Calculated properties

a Si vacancy with added 4 H near the interface of SiO2 on the polar faces of 4H-SiC, 0.7 Å into the 4H-SiC from interface 1, the Si face, (0001), of 4H-SiC against SiO2 by HSE06 (remark: one site in one model; a metastable level; the defect moves or rebonds away from this site; includes a wider rearrangement of the stack; its depth differs with its charge; this method missed its lab check) => (+4/+3) charge transition level above the VBM of 4H-SiC 0.03 eV